Within dielectric-dependent range-separated hybrid r2SCAN, Sn_Hf defect in a free-standing 1T-HfS2 monolayer (remark: such values missed their lab check) is found to have an E(0/-1) - E_VBM of 2.31 eV, an E_CBM - E(0/-1) of 0.75 eV, a vacuum-aligned ε(0/-1) of -5.19 eV, an E(-1/-2) - E_VBM of 2.69 eV, an E_CBM - E(-1/-2) of 0.37 eV and a vacuum-aligned ε(-1/-2) of -4.81 eV.
Within rev-vdW-DF2, the reaction Al(Me-amd)Cl* → AlCl* + Me-amd* on Al/Co-terminated CoAl(110) (Me-amd: N,N'-dimethylacetamidinate) (remark: this method puts whole depositions too far uphill) is found to have a reaction energy with each species adsorbed separately of -0.07 eV.
the gas-phase ligand exchange TaBr5 + Al(CH3)3 → Ta(CH3)Br4 + Al(CH3)2Br was studied in ωB97X-D3(BJ), where its bond length r(Ta–Br) (reactant 1, reacting bond) equals 2.46 Å, its Mayer bond order of the reacting Ta-Br bond in the first reactant equals 1.15, its Ta partial charge in the first reactant (Hirshfeld scheme) equals 0.48 e, its r(Al-C) for the reacting bond of reactant 2 equals 1.96 Å, its Mayer's bond order for the reacting aluminum-carbon bond in the second-listed reactant equals 1.05 and its Al Hirshfeld charge (reactant 2) equals 0.59 e.
An O atom (bonded to 2 In and 1 Zn at 1.86 to 2.12 Å) in a-In–Ga–Zn–O with cation ratio In:Ga:Zn = 3:1:2 (melt-quench model no. 3, without defects) was studied in LAK on r2SCAN geometries (remark: such values missed their lab check; a learned potential made the glass), where its NQCC C_Q for ¹⁷O equals 3.75 MHz.
Within HSE, the point defect Ni_i in ordered Sc0.125Al0.875N (Cm) (ordered alloy) (remark: a lower state may be missing; this method missed its lab check) is found to have a maximum stable charge state, q_max of 2 e.
Within ωB97X-D3(BJ), the transition state of the gas-phase silylation Ir(EtCp)(chd) + SiH4 → Ir(SiH3)(chd) + EtCpH (singlet path; EtCpH: 1-ethylcyclopentadiene, chd: 1,3-cyclohexadiene) is found to have an imaginary frequency ν‡ (absolute value) of 728 cm-1, a d(Ir–H) of the additional bond between the reactants of 1.66 Å, a Mayer bond order of the additional Ir–H bond between the two reactants of 0.54 and a Hirshfeld group charge Q of the atoms originating from the first reactant of 0.14 e.
Within B3LYP-D4/C-PCM, H3PO4-mediated Si–N bond scission in the SiBN model cluster Si(OH)3-NHBH2 in water (direct mechanism with no adduct intermediate, 3 additional explicit waters, etchant concentration 1 mol/L) (remark: this method missed its lab check; ωB97M-V's Si-N barriers are far below those from measured etch rates) is found to have a ΔG(lower → upper point) at T = 25 °C using the barrier-determining pair from ωB97M-V of 102.4 kJ/mol.
Ca-Hf co-doped wurtzite AlN with 8.33% Ca and 8.33% Hf on the cation sites (film orientation (0001), -3% biaxial strain, Al40Ca4Hf4N48 simulation cell, one quasi-random structure) was studied in DFT-LDA (remark: the same calculation in r2SCAN+rVV10 missed its lab check), where its high-frequency relative permittivity ε_∞ perpendicular to c equals 4.94 and its electronic dielectric constant along [0001] equals 5.22.
one Pt atom on a free-standing 1H-MoS2 sheet with an isolated Mo vacancy was studied in HSE06+rVV10 on r2SCAN+rVV10 geometries (remark: not checked against measurements; a trap on the path costs more to leave; leaving the opening costs more), where its ΔE‡ for passage through the sheet, relative to the landing site equals 0.00 eV.
Within rev-vdW-DF2//r2SCAN+rVV10, the etch step Cl2(g) → Cl (held as an anion, near the surface but with no covalent bond to it) + Cl (on the site's own Ge and its neighbour Ge), with the surface's Ge-Ge parted (the first reaction of Cl2 near the Ge-Ge back bond of (*Ge)2(*GeCl)GeCl) on Ge(100)(2×1)-Cl, one Cl atop each dimer atom (surface area of 1.28 nm² per cell) (remark: not checked against measurements) is found to have an adsorption energy of the unreacted molecule (negative = exothermic) of -0.17 eV and a ΔE_rxn (separated reactants → product) of -0.19 eV.
Within PBEsol ΔSCF on r2SCAN geometries, the (P_Ge + O_i) complex in zincblende Si0.5Ge0.5 (an ordered alloy, charge -1, atom: Si with 1 O at 1.72 Å, 1 P at 2.39 Å and 3 Ge at 2.41 to 2.59 Å, 1.7 Å from the defect) (remark: such values missed their lab check; one k-point can split like atoms by about 0.3 eV; the frozen core may make Si's shifts 10 to 20% too large; less sure, as charge may have moved towards the hole) is found to have an E_B(Si 2p) − E_B(Si 2p, perfect crystal) of 0.34 eV.
a free-standing (010) slab of monoclinic (P21/c) HfO2 with 6 cation layers (HCl adsorbed on both faces, 1 per 26 Å² on each) was studied in PBEsol on r2SCAN+rVV10 geometries (remark: not checked against measurements; sensitive to the arrangement of H), where its magnitude of the vacuum-level step across the film equals 0.00 eV.
Within scalar-relativistic r2SCAN, the Li + Sb system (two neutral atoms in free space) (sign convention: + for a positive Sb end, state: lowest found) is found to have a dipole moment with the atoms 0.35 Å apart of -0.22 D, a dipole moment with the atoms 0.4 Å apart of -0.27 D, a dipole moment with the atoms 0.45 Å apart of -0.43 D, a dipole moment with the atoms 0.5 Å apart of -0.77 D, a dipole moment with the atoms 0.6 Å apart of -1.64 D and a dipole moment with the atoms 0.7 Å apart of -1.63 D.
Within PBEsol on r2SCAN geometries, substitutional Zr on the Si site at the (4,2) single Shockley stacking fault on the (0001) plane in SiC (P6_3mc) (6H, Zhdanov sequence towards the Si face, q = 0) (remark: not checked against measurements) is found to have an E_seg at the site nearest the fault plane, negative for binding of 0.161 eV and a segregation energy at the lowest-energy site near the fault (negative = bound) of -0.012 eV.
the gas-phase EI fragmentation GeF2Br + e⁻ → [GeFBr]⁺ + F + 2e⁻ was studied in r2SCAN-D4//ωB97X-D3(BJ) (remark: not checked against measurements), where its E_th (thermochemical, 0 K) equals 13.54 eV.
An In atom (bonded to 5 O; 3.63 Å from the defect) at interstitial H (charge -1; as a hydroxyl; nearest metals Ga at 2.5 Å, Zn at 2.8 Å, In at 2.9 Å, Ga at 3.0 Å and Zn at 3.3 Å) in a-In–Ga–Zn–O with cation ratio In:Ga:Zn = 1:1:2 was studied in HSE06 on r2SCAN geometries (remark: such values missed their lab check, which had only other elements; a learned potential made the glass; metals trap two of the electrons, and in HSE06 such forms are almost never as stable as charge +1; includes a lasting rearrangement of the glass), where its ¹¹⁵In quadrupolar coupling constant C_Q equals 389 MHz.
HCl-mediated Al–O bond scission in the Al2O3 model cluster Al(OH)2(H2O)-OAl(OH)2(H2O) in water (3 additional explicit water molecules, 1 M preassociated etchant, incoming ligand binds to the metal first) was studied in ωB97M-V/SMD//B3LYP-D4 (remark: this method missed its lab check; includes the metal's uptake of water; the metal may hold too few waters; forms with a further bridge, which can be much lower, were left out), where its electronic energy ΔE of the prereaction complex referenced to the free reactants equals -135.5 kJ/mol, its electronic energy of TS1 (Al–Cl bond formation) relative to the isolated reactants equals -79.3 kJ/mol, its electronic energy ΔE of the intact-bond intermediate with a new non-aqua ligand on the metal, measured from the isolated reactants equals -120.5 kJ/mol, its second-step (Al–O bond scission) transition-state electronic energy relative to the reactants at infinite separation equals -72.3 kJ/mol and its relative electronic energy of the product complex (separated reactants set to zero) equals -85.7 kJ/mol.
an O vacancy near the interface of amorphous Al2O3 on cubic bixbyite In2O3(001) (0.0 Å into the amorphous Al2O3 from interface 2, total charge +1, reaction: H in the O vacancy → the vacancy + H on a nearby anion) was studied in r²SCAN (remark: one path at one site in one model; not checked against measurements), where its E_a,fwd equals 1.86 eV.
Ba-substituted perovskite SrTiO3 (3 Ba on Sr sites per 4 formula units) (most favorable arrangement found, cell and ions relaxed, space group Pm, pseudo-cubic axes with a ≤ b ≤ c, monodomain fixed-strain response at 0 K) was studied in GGA-PBEsol (remark: the same calculation in r2SCAN+rVV10 missed its lab check; a lower form of the perovskite cell exists; functionals disagree over twofold along one direction; the cell is polar, so this may be a frozen ferroelectric's response; omits the quantum motion that keeps real SrTiO3 non-polar), where its lowest principal value of the static dielectric constant κ equals 45.4, its intermediate principal static dielectric constant equals 89.6 and its maximum static dielectric eigenvalue ε_max equals 100.
Within r2SCAN on r2SCAN+rVV10 geometries, a surface O atom (bonded to H and Si, and to Hf of the adsorbate; 0.7 Å below the adsorbate-free surface's top heavy atom) beside the adsorbed product of the step O-H* + O-Hf(OH)3* → (O)2Hf(OH)2* + H2O (earlier: HfCl4 binds at O-H and loses Cl as HCl, then H2O replaces the grafted group's Cl with OH, releasing HCl (three times)) on amorphous SiO2 surface at a coverage of 4.1 OH per nm² (adsorbate coverage of 0.69 per nm²) (remark: one small patch, and a learned potential made the glass; the surface is metastable, as it has a lower form; the product may have lower forms) is found to have an initial-state Bader charge of O (no core hole) of -1.44 e and a QTAIM charge of O in the presence of the core hole, including the hole's charge of -1.02 e.
H2S on fluorinated m-ZrO2(001) (7.5 bridging F/nm²) (molecularly adsorbed at 0.93 per nm²) was studied in HSE06-D3//r2SCAN+rVV10 (remark: not checked against measurements), where its adsorption energy E_ads (negative = exothermic) equals -0.90 eV.
Within rev-vdW-DF2//r2SCAN+rVV10, the etch step *AlI2 + *I → AlI3(g) (the Al is an adatom, and takes I from the terrace) on Al(111) with a terrace I density of 0.9 per nm² (surface area of 1.10 nm² per cell) (remark: not checked against measurements; a higher saddle may lie on the way) is found to have an E_act of 0.01 eV, a reverse activation energy from the adsorbed products of 0.24 eV and an effective barrier including desorption, defined as the largest rise from any state to a later state of 1.80 eV.
CH3CH2CH2(ads) → CH3CH2CH(ads) + H(ads) on the Ni(111) surface was studied in rev-vdW-DF2 (remark: this method missed its lab check), where its forward barrier E_a,fwd, referenced to the adsorbed reactant equals 0.41 eV.
An added As atom (bonded to 3 Si at 2.42 to 2.46 Å; 0.6 Å into the Si0.75Ge0.25 from the interface) at a Si dangling bond (backed by three Si) with As in place of the Si (charge 0; 0.6 Å into the Si0.75Ge0.25 from the interface) in a stack of SiO2 on Si0.75Ge0.25(001) biaxially strained to the Si lattice constant was studied in HSE (remark: one small model of the interface; the alloy is an ordered stand-in), where its ground-state As partial charge from intrinsic atomic orbitals equals -0.16 e.